{"compound": "amorphous SiO₂ with a surface OH density of 4.1 nm⁻²", "system": "C atom (in C4H12N, which has no bond to the surface; bonded to 3 H and C; 2.6 Å above the adsorbate-free surface's top heavy atom) of reacted HNEt2 (turned into C4H12N (with H from the slab, with no bond to the surface)), 0.69 nm⁻² coverage", "method": "PBEsol ΔSCF on r2SCAN+rVV10 geometries", "remark": "not checked against measurements; one small patch, and a learned potential made the glass; the surface is metastable, as it has a lower form; other products may be lower", "core-level C 1s binding-energy shift (relative to C bonded to 3 H and C in gaseous HNEt2) [eV]": 0.70}
{"compound": "monoclinic HfO₂(-111) hydroxylated to 2.3 bridged and 2.3 terminal OH groups/nm²", "system": "C atom (in C2F3O2; bonded to 3 F and C) of reacted CF3COOH (split into C2F3O2 (on Hf) and H (on O)), 0.76 nm⁻² coverage", "method": "HSE06 ΔSCF on r2SCAN+rVV10 geometries", "remark": "not checked against measurements; other products may be lower", "core-level C 1s binding-energy shift (relative to C bonded to 3 F and C in gaseous CF3COOH) [eV]": -1.38}